Simulation summary

Ru interstitial in amorphous SiBCN with an H content of 8%, charge +2, Fermi level at mid-gap, mean over cells' lowest sites; DD-PBE0 on r2SCAN geometries (remark: not checked against measurements; the glass is a bond-switching model; the guest binds to a flaw of the glass in some cells; the glass settled further in some cells); E_sol (ref. free Ru atom) -3.61 eV
amorphous InGaZnO4, O atom (bonded to 2 In and 2 Zn; 3.44 Å from the defect) at interstitial H (charge -1; as a hydroxyl; nearest metals Zn at 2.4 Å, Zn at 2.6 Å, In at 2.8 Å, In at 2.8 Å and In at 2.9 Å); HSE06 on r2SCAN geometries (remark: such values missed their lab check; a learned potential made the glass; it may ionize in a larger cell; metals trap two of the electrons, and in HSE06 such forms are almost never as stable as charge +1); C_Q(¹⁷O) -2.02 MHz
ferroelectric orthorhombic HfO2, copper replacing hafnium (CuHf), with the pure elements as reservoirs; HSE06 (remark: a hybrid suits this metal reservoir poorly; not checked against measurements); formation energy (EF = Eg/2) 8.81 eV; ground-state defect charge for EF − EV = Eg/2 -2 e; defect formation energy ΔHD,q (q = +4, EF = EV) 8.90 eV; defect formation energy ΔHD,q (q = +3, EF = EV) 9.32 eV; defect formation energy ΔHD,q (q = +1, EF = EV) 11.03 eV; defect formation energy ΔHD,q (q = -1, EF = EV) 13.41 eV
C3H3N2⁻ binding to [Cu(H2O)4]⁺ in water to give [Cu(C3H4N2)(OH)] with release of 3 H2O, ligand, in any protonation state: pyrazole; PBE0-D3(BJ)/SMD//B3LYP-D4 with 12 explicit outer waters (remark: the same calculation in ωB97M-V/SMD missed its lab check; the method's mean absolute error on like measurements is 2.2 log units); log10 of the stability constant at 25 °C 11.6
nitrogen vacancy (V_N) in the vicinity of the Al2SiO5/GaN(0001) interface, 1.5 Å into the GaN from interface 1, the Ga face, (0001), of GaN against Al2SiO5, total charge +1, reaction: the N vacancy + H2 → 2 H on its cations; HSE06 + transition-state theory with a kT/h prefactor (remark: one path at one site in one model; not checked against measurements); log10 of the forward rate constant (s⁻¹) from the ZPE-corrected barrier at 125 °C 9.8; log10 of the forward rate constant (s⁻¹) from the ZPE-corrected barrier at 400 °C 11.3; log10 kr (s⁻¹, ZPE-corrected, T = 125 °C) -7.6; log10 kr (s⁻¹, ZPE-corrected, T = 400 °C) 1.0
gaseous HfCl3(NSi2H6), name: trichloro(disilylamido)hafnium; ωB97M-V//ωB97X-D3(BJ) (remark: not checked against measurements); vertical ionization energy 10.28 eV; adiabatic ionization energy (AIE) 9.52 eV; EA_v 0.28 eV; EA_adiab 1.00 eV; vertical detachment energy of the anion 2.29 eV
F⁺ fragment ion production via e⁻ + BiF4 → BiF3 + F⁺ + 2e⁻ in the gas phase; r2SCAN-D4//ωB97X-D3(BJ) (remark: not checked against measurements); 0 K thermochemical threshold energy 18.79 eV
amorphous SiO2 with 4.1 OH per nm², O atom (in O2S; bonded to S) of reacted SO2 (inserted into a surface Si-O bond), coverage 0.69 per nm²; r2SCAN+rVV10 (remark: one small patch, and a learned potential made the glass; the surface is metastable, as it has a lower form; other products may be lower); internuclear distance of the oxygen-sulfur bond 1.45 angstrom; vertical distance above the highest heavy atom of the adsorbate-free surface 0.6 angstrom
Ga2O3 (amorphous), Ga atom (bonded to 4 O; 3.05 Å from the defect) at an O vacancy (charge +2; the missing O was bonded to 3 Ga; nearest metals Ga at 2.0 Å, Ga at 2.1 Å, Ga at 2.7 Å, Ga at 3.0 Å and Ga at 3.0 Å); LAK on r2SCAN geometries (remark: such values missed their lab check; a learned potential made the glass); ⁷¹Ga QCC (C_Q) 11.7 MHz
S in place of one Ru atom in the top plane of the Ru(0001) surface; r2SCAN+rVV10 on rescaled rev-vdW-DF2 geometries (remark: the same calculation in rev-vdW-DF2 missed its lab check on pure metals); E_sub (S from H2S(g) − H2(g), Ru to Ru(s)) -0.68 eV; segregation energy relative to the equivalent site 4.2 Å below the surface (negative if this site is favored) -2.71 eV
Mo(110)/amorphous Al2O3/Mo(110) stack, model's only Mo atom bonded to ten Mo and three Al in the electrode in a stack; PBEsol on r2SCAN geometries (remark: atoms' shifts narrowly missed their lab check; one small model of the interface; the stack has a lower, rebuilt form); Mo 3d binding-energy shift without final-state screening, taking the mean line inside the electrode as zero -0.16 eV
an Al dangling bond (backed by three N) near the interface of Si3N4 on the polar faces of Al0.25Ga0.75N, 0.7 Å into the Al0.25Ga0.75N from interface 1, the metal face, (0001), of Al0.25Ga0.75N against Si3N4; HSE06 (remark: one site in one model; this method failed its lab check on Si and SiC); energy of the +1/0 transition level relative to the valence-band edge of Al0.25Ga0.75N 3.20 eV; E_CBM(Al0.25Ga0.75N) − ε(+1/0) 0.52 eV; +1/0 trap level above the valence band edge of amorphous Si3N4 2.46 eV; trap depth below the conduction band of amorphous Si3N4, +1/0 transition 1.99 eV
bare Cu(111) substrate, ordered monolayer of the thiol C6H6S (R-SH → RS* + ½ H2, R = phenyl), 3.64 molecules per nm², 1 per cell; rev-vdW-DF2 (remark: this kind of calculation missed its lab check; without the metal adatoms that real thiolates bind; such tilts were far too large); chain tilt with respect to the substrate normal 47 degrees
protolytic elimination of H2 from SiH(CH3)3 + HI to form SiI(CH3)3 in the gas phase; ωB97M-V//ωB97X-D3(BJ) (remark: this method missed its lab check on activation energies); enthalpic barrier at 298 K from infinitely separated reactants along the singlet reaction path 118.7 kJ/mol
As in place of one Nb atom 3.3 Å below the Si-terminated NbSi2(10-12) surface; rev-vdW-DF2 (remark: metastable, as a structure with a displaced host atom lies lower); As z-coordinate relative to the top atoms of the clean slab (positive towards vacuum) -3.16 angstrom; off-site displacement of As 0.72 angstrom; shortest As–Si distance 2.49 angstrom; shortest As–Nb distance 2.80 angstrom; partial charge on As from Bader analysis -0.57 e; maximum relaxation distance of any host atom 0.36 angstrom
lutetium nickel silicide (LuNi2Si2) (I4/mmm), averaged over orientations, single crystal with fully diffuse surfaces; PBEsol + a Boltzmann size-effect model (remark: not checked against measurements; its bulk resistivity comes from a calculation that missed its lab check); electrical resistivity at T = 295 K for a square cross-section interconnect line with 5 nm width 37.3 μΩ·cm; electrical resistivity at T = 295 K for a square cross-section interconnect line with 10 nm width 27.0 μΩ·cm; electrical resistivity at T = 295 K for a square cross-section interconnect line with 20 nm width 21.8 μΩ·cm; electrical resistivity at T = 295 K for a square cross-section interconnect line with 50 nm width 18.7 μΩ·cm
an extra Ni atom in organosilicate glass (SiCOH) with two methyl groups to three Si, charge -1, Fermi level at mid-gap, mean over cells' lowest sites; r²SCAN (remark: not checked against measurements; the glass is a bond-switching model); solution energy referenced to bulk Ni 4.88 eV; E_sol (ref. free Ni atom) 0.29 eV
CH4 adsorbate on a substrate-free MoS2 monolayer, coverage 0.72 per nm², intact; r2SCAN+rVV10; total Bader charge summed over the adsorbate atoms, net of nuclear charge 0.00 e; shift in the local vacuum level above the surface upon adsorption -0.02 eV
polar orthorhombic HfO2 (space group 29) with a cation-site Ce fraction of 6.25%, (111) film at -1% biaxial strain, one quasi-random Hf30Ce2O64 cell, lowest unconstrained path found for polarization reversal in 32 formula units; r2SCAN+rVV10; transition-state cell volume normalised by the number of cation sites 33.48 Å^3; calculated Eg (at the transition state) 2.45 eV
one Pt atom on free-standing monolayer 1T-HfS2 with two S vacancies, one in each face and as close as they can be; r2SCAN+rVV10 (remark: not checked against measurements; leaving the opening costs more); ΔE‡ for passage through the sheet, relative to the landing site 1.44 eV
the gas-phase dissociative electron attachment e⁻ + FeOCl → FeO + Cl⁻; B2GP-PLYP-D3(BJ)//ωB97X-D3(BJ) (remark: not checked against measurements; the double hybrid and the other functionals disagree; a ground state's spin is unsure); 0 K thermochemical threshold energy 1.15 eV
gaseous SnBr3I⁺, doublet, cation of: tribromoiodotin; ωB97X-D3(BJ); Hirshfeld charge on Sn 0.51 e; lowest Hirshfeld (stockholder) charge at any one bromine centre 0.04 e; most positive Hirshfeld charge on a single Br atom 0.09 e; Hirshfeld charge on I 0.33 e; Sn Hirshfeld spin population 0.01; lowest integrated spin density on a single Br atom (Hirshfeld partitioning) 0.00
Mg/Ta co-substituted wurtzite GaN with cation-site fractions of 16.7% Mg and 8.33% Ta, stress-free, one quasi-random Ga36Mg8Ta4N48 cell; PBEsol (remark: not checked against measurements); longitudinal bulk acoustic wave velocity along the c axis, open circuit 7.11 km s⁻¹
gaseous Ir(hfac)(C2H4), name: (ethylene)(hexafluoroacetylacetonato)iridium; ωB97X-D3(BJ); Hirshfeld charge on Ir 0.22 e; Hirshfeld charge on the hexafluoroacetylacetonato ligand -0.18 e; Hirshfeld partial charge on the coordinated ethylene -0.04 e